[RPBE on rescaled r2SCAN geometries] Ir in Fm-3m, suspended (110)-oriented film, 1.09 nm in thickness,, 8 atomic planes, ordered array of 9.5 Cl adatoms per nm² on the upper surface, at 300 K, current flow in the [001] direction (remark: not checked against measurements; functionals differ widely on its moments; the adsorbed atoms are so close that they probably repel and overlap; for the clean film: a lower magnetic state may have been missed): ballistic conductance ratio G/G_clean (same crystallographic direction) = 0.773